Simulation summary

Crystal  Symmetry  System  Theory  Remark  Result
ZrO2  P42/nmc  Sn on Zr's site  DD-RSH-CAM  -  transition level above valence band (0/-2) 5.06 eV; transition level below conduction band (0/-2) 1.61 eV
4H-SiC  #186  Ba_Si, lattice site of multiplicity 2 and Wyckoff letter a, bonded to 4 C, bond lengths averaging 1.88 Å  r2SCAN with HSE06 band edges  the host's gap may be too narrow  transition level above valence band (+2/+1) 0.79 eV; transition level below conduction band (+2/+1) 2.35 eV; transition level above valence band (+1/0) 1.22 eV; transition level below conduction band (+1/0) 1.92 eV; transition level above valence band (0/-1) 1.66 eV; transition level below conduction band (0/-1) 1.48 eV